Computed values

Formula; Symmetry; Method; Compression modulus [GPa]
Ca2RaO3; P-3m1; r2SCAN; 93
ZnSrB2O5; C2; r2SCAN; 68
Na2Ni(CN)4·3H2O; P-1; r2SCAN; 22
NbLaSi3; P6_3/mmc; r2SCAN; 120
Al2Fe3Y; Cmmm; r2SCAN; 106
Sc5As4Te; Immm; r2SCAN+rVV10; 89
MgC20N2F28; P-1; r2SCAN+rVV10; 15
Li3V5O10; P-1; r2SCAN+U; 97
AlCd2CuTe4; I-42m; r2SCAN; 47
CrBiSb14Te24; Cm; r2SCAN+rVV10; 30
Ti2NbBi; P42/mmc; r2SCAN; 127
CoSi31B16P16; C2; r2SCAN; 124